{"formula": "Cs₄AgAuP₂", "sg": "C2/m", "xc": "r2SCAN+rVV10", "Vzz(P) [×10²¹ V/m²]": -3.43, "asymmetry parameter of the electric field gradient at P": 0.35}
{"formula": "ScNi6Zn6", "sg": "Immm", "xc": "r2SCAN", "interband part of Im ε(ω) at a photon energy of 0.5 eV": 91, "interband part of Im ε(ω) at a photon energy of 0.75 eV": 49, "interband part of Im ε(ω) at a photon energy of 1 eV": 46, "interband part of Im ε(ω) at a photon energy of 1.25 eV": 40, "interband part of Im ε(ω) at a photon energy of 1.5 eV": 28, "interband part of Im ε(ω) at a photon energy of 2 eV": 16}
{"formula": "Ti₂Ni₃Sn₂", "sg": "R3m", "xc": "r2SCAN", "reflection dip wavelength λ_dip [nm]": 600, "R at the reflectance dip [%]": 44}
{"formula": "Ba₄Bi₃O₁₁", "sg": "Amm2", "xc": "r2SCAN", "calculated Eg [eV]": 0.0}
{"formula": "C₂₈H₃₆N₂O₄S₂", "sg": "P1̄", "xc": "HSE06", "calculated Eg [eV]": 2.8}
{"formula": "Zn₅Ga₂", "sg": "I4/mmm", "xc": "r2SCAN", "partial DOS of Zn 3d states at EF per eV and Zn atom": 0.009, "partial DOS of Ga 4s states at EF per eV and Ga atom": 0.088, "partial DOS of Ga 4p states at EF per eV and Ga atom": 0.26}
{"formula": "Ag₆Si₂O₇", "sg": "P2₁", "xc": "r2SCAN", "electron effective mass for density of states calculations [m₀]": 0.59, "effective density of states in the conduction band at room temperature [cm^-3]": 1.1e+19, "energy difference between the first and second conduction bands [eV]": 0.40, "mh [m₀]": 4.1, "hole density-of-states effective mass [m₀]": 3.1, "VB effective density of states at room temperature [cm^-3]": 1.4e+20}
{"formula": "SrPt4ZnSb", "sg": "R-3", "xc": "r2SCAN", "real part of the dielectric constant at a wavelength of 633 nm": 0.99, "ε″(633 nm)": 27}
{"formula": "Ba₂H₃Br", "sg": "P3̄m1", "xc": "r2SCAN shifted to the HSE06 gap", "static refractive index n(0)": 1.97, "high-frequency relative permittivity": 3.88, "RI at 589 nm": 2.05, "Δn(λ → ∞)": 0.057, "birefringence at 589 nm": 0.079, "Abbe number Vd": 16}
{"formula": "Ti4Cu2O", "sg": "Fd-3m", "xc": "r2SCAN", "B [GPa]": 161}
{"formula": "AgNiS4", "sg": "P2/c", "xc": "r2SCAN", "interband part of Im ε(ω) at a photon energy of 0.5 eV": 20, "interband part of Im ε(ω) at a photon energy of 0.75 eV": 7.1, "interband part of Im ε(ω) at a photon energy of 1 eV": 4.5, "interband part of Im ε(ω) at a photon energy of 1.25 eV": 4.8, "interband part of Im ε(ω) at a photon energy of 1.5 eV": 8.4, "interband part of Im ε(ω) at a photon energy of 2 eV": 8.9}
{"formula": "CsSnI₄", "sg": "Cmcm", "xc": "r2SCAN+rVV10", "CIELAB lightness L*": 49, "CIE a*": 1, "CIELAB b*": -3, "chroma C*": 4}
{"formula": "Ca₃BiP", "sg": "C2/m", "xc": "r2SCAN+rVV10", "Bader volume averaged over Ca sites [Å3]": 15.5, "Bader volume averaged over Bi sites [Å3]": 56.9, "Bader volume averaged over P sites [Å3]": 40.0}
{"formula": "Sr₄SCl₆", "sg": "P4₂/nmc", "xc": "HSE06", "calculated minimum direct band gap [eV]": 5.21, "calculated band gap with SOC [eV]": 5.21}
{"formula": "AgAl₄", "sg": "Immm", "xc": "r2SCAN", "CIELAB lightness L*": 92, "CIE a*": 0.00, "CIELAB b*": -1, "chroma C*": 1}
{"formula": "HfTa₅", "sg": "Cmmm", "xc": "r2SCAN", "5d orbital population per Hf atom (occupied states)": 3.1, "occupied Hf 5d band centre relative to EF [eV]": -1.68, "5d orbital population per Ta atom (occupied states)": 4.0, "occupied Ta 5d band centre relative to EF [eV]": -1.67}
{"formula": "Ca₂AgZn₃", "sg": "Fmmm", "xc": "r2SCAN", "volume-normalized absorption cross section of a small nanosphere in water (400–700 nm) [μm²/μm³]": 23, "volume-normalized absorption cross section of a small nanosphere in water (700–1350 nm) [μm²/μm³]": 5.4}
{"formula": "KTlF3", "sg": "P-1", "xc": "r2SCAN", "mh at 10° to [001] [m₀]": 1.4, "effective mass of holes at an angle of 11° to [11̄0] [m₀]": 1.5, "effective mass of holes at an angle of 8° to [111̄] [m₀]": 2.9}
{"formula": "TiMo", "sg": "Imma", "xc": "r2SCAN", "elastic tensor component C11 [GPa]": 273, "elastic tensor component C12 [GPa]": 122, "elastic tensor component C13 [GPa]": 130, "elastic tensor component C22 [GPa]": 238, "elastic tensor component C23 [GPa]": 141, "elastic tensor component C33 [GPa]": 258}
{"formula": "WCo₂B₄", "sg": "Immm", "xc": "r2SCAN", "bulk modulus B0 [GPa]": 333}
{"formula": "Sr₄Sn₅Si₂", "sg": "P2/m", "xc": "r2SCAN", "elastic tensor component C46 [GPa]": 1.4}
{"formula": "perovskite-type CdGeO₃", "xc": "r2SCAN", "VB1–VB2 splitting [eV]": 0.03}
{"formula": "Li₂Ca₂P₆O₁₈·8H₂O", "sg": "P1̄", "xc": "r2SCAN", "rate of change of the band gap with pressure [meV/GPa]": 96.3, "calculated change in band gap per unit volumetric strain [eV]": -3.50, "calculated hydrostatic deformation potential of the lowest direct gap (dE/d ln V) [eV]": -3.54, "B [GPa]": 36.4}
{"formula": "AcPtPuO₆", "sg": "P3̄1c", "xc": "r2SCAN", "basal-plane hole effective mass [m₀]": 10, "hole effective mass along the c axis [m₀]": 15}